DFT (LDA) predicts that rock-salt SrS (001) (space group Fm-3m) (12.1 Å slab) has a valence band maximum below the vacuum level of 4.33 eV.

PBE0@PBE predicts that a freestanding sheet of ordered HfS$_{1.5}$Se$_{0.5}$ (space group Cm) (thickness of 3 layers) has a computed direct band gap of 2.481 eV.

DFT-PBEsol predicts that O substituting for N (site 1 of 3) in ZrTi4N5 (space group R-3m) (1 in 20) has an electronic DOS in a window of about ±0.4 eV centered on the Fermi energy of 0.387 states/eV per atom.

DFT-PBEsol predicts that ordered Sc$_{0.5}$Ga$_{0.5}$N (100) (space group Pmn2$_{1}$) (8.3 Å slab) has a specific surface energy of 1.46 J/m^2.

DFT-PBEsol gives the (111) surface of Cs2GeI6 (space group Fm-3m) (6.5 Å film) an average distance from each atom to its closest neighbor of 3.018 Å, an extent of the slab's atomic coordinates along the surface normal of 3.181 Å and a shortest interatomic contact of 2.779 Å.

DFT-PBEsol predicts that MnP-type PtSi (001) (5.9 Å slab) has an average distance from each atom to its closest neighbor of 2.398 Å, an extent of the slab's atomic coordinates along the surface normal of 4.826 Å and a shortest interatomic contact of 2.375 Å.

PET-MAD-S 1.6 (machine-learned potential) gives Hf$_{3}$Zr$_{3}$C$_{4}$N$_{2}$ (space group P321) an arithmetic mean of the Voigt and Reuss shear moduli of 138.1 GPa, a Young's modulus (Voigt–Reuss–Hill average) of 342.3 GPa, a Γ-point frequency of the computational cell's topmost phonon branch of 684.8 1/cm, a mixing energy relative to HfZrN$_{2}$ and HfZrC$_{2}$ in the P-6m2 structure of -10.32 meV atom⁻¹, a ν$_{VRH}$ of 0.239 and a longitudinal sound velocity v$_{l}$ (polycrystalline) of 6.402 km s⁻¹.

DFT (LDA) gives the Bi$_\text{Se}$ defect in Cu$_{4}$OSe (space group P-43m) (on 1 of 4 sublattice sites) an energy of substitution of 1.65 eV.

DFT-PBE gives Cu$_{2}$GaAlO$_{4}$ (space group P-3m1) a heat of formation of -1.66 eV/atom.

DFT-PBE gives ZrNiSi$_{2}$ (100) (space group Pmn2$_{1}$) (5.8 Å slab) an electronic DOS in a window of about ±0.2 eV centered on the Fermi energy of 0.647 states/eV per atom.

Experiment gives SrCl2 (Fm-3m) a band gap of 7.5 eV. HSE06@PBE predicts that SrCl$_{2}$ (space group Pnnm) has a computed direct band gap of 6.731 eV.

DFT-PBE gives the Va$_\text{Au}^{×}$ defect (next to 3 Ag, 6 Au and 2 In) in Au$_{3}$AgIn (space group P3m1) (30-atom host supercell, chemical potentials taken from the elemental phases) (remark: doubtful: it includes the strain energy of another functional's geometry) a formation energy of -0.69 eV.

PBE+D3(BJ) gives the S$_\text{Se}$ defect in ordered CdSe$_{0.5}$Te$_{0.5}$ (space group P3m1) (on 1 of 9 sublattice sites) an energy of substitution of -0.18 eV.

MACE-MPA-0 (machine-learned potential) predicts that Co$_{2}$Ni$_{2}$Cu (space group R-3m) (remark: without LO-TO splitting) has a highest-frequency Γ mode without LO–TO splitting of 270 1/cm.

DFT-PBEsol predicts that Na$_{3}$Cl$_{2}$Br (space group I4/mmm) has a cell volume per atom of 23.3 A^3/atom.

DFT-PBEsol predicts that MgIn$_{2}$ (space group C2/m) has a lattice constant a of 10.29 Å, a b-axis length of 4.333 Å, a c-axis length of 3.356 Å, a density ρ of 5.956 g/cc, an average distance from each atom to its closest neighbor of 3.174 Å and a ∠(a, c) of the conventional cell of 108.8 °.

PBE+D3(BJ) gives the H$_\text{i}^{×}$ defect in LaMg$_{4}$Si$_{3}$ (space group P4/mmm) (supercell size: 32 atoms) an electronic DOS in a window of about ±0.4 eV centered on the Fermi energy of 0.236 states/eV per atom.

DFT-r2SCAN predicts that the Va$_\text{N}^{×}$ defect (site 1 of 6) in Ta$_{5}$NbN$_{6}$ (space group Pm) (supercell size: 24 atoms) has a mean outward relaxation of the nearest neighbours around the defect of -0.006 Å and a largest host-atom relaxation distance of 0.081 Å.

rev-vdW-DF2 predicts that a neutral W-on-Se antisite in WMoS2Se2 (space group P-6m2) (24-atom cell) has a total magnetization of the cell of 1.998 Bohr magnetons and a largest on-site spin moment of 1.119 Bohr magnetons.

RPBE gives the (11-20) surface of ScInGaN3 (space group P3m1) (4.8 Å film) a work function φ of 4.16 eV.

DFT-PBEsol predicts that CoNi$_{3}$B$_{2}$ (space group Fmm2) has a lattice constant a of 4.185 Å, a b-axis length of 6.952 Å, a c-axis length of 6.965 Å, a density ρ of 8.412 g/cc, an average distance from each atom to its closest neighbor of 2.100 Å and a shortest interatomic contact of 2.092 Å.

MACE-MPA-0 (machine-learned potential) gives ScAl$_{2}$N$_{3}$ (space group Cc) a bulk modulus B of 156 GPa.

LAK predicts that a neutral Si-on-Pt antisite in Pt2Si3 (space group P63/mmc) (40-atom cell) has an electronic DOS in a window of about ±0.4 eV centered on the Fermi energy of 0.257 states/eV per atom.

DFT-r2SCAN gives the N$_\text{O}$ defect (site 2 of 3) in ordered Zr$_{0.25}$Ti$_{0.75}$O$_{2}$ (space group C222) (on 1 of 24 sublattice sites) a total magnetization of the cell of 1 Bohr magnetons and a largest on-site spin moment of 0.611 Bohr magnetons.